PET-OMAD-S (machine-learned potential) run on TaPt2Cu in I4/mmm finished: bulk modulus = 239 GPa
HSE06 run on YTiAl4 in F-43m finished: bulk modulus = 99 GPa
PBEsol run on Al4CuCoIr2 in C222 finished: bulk modulus = 192 GPa
MACE-MPA-0 (machine-learned potential) run on Pr2LiSe3H in Immm finished: bulk modulus = 63 GPa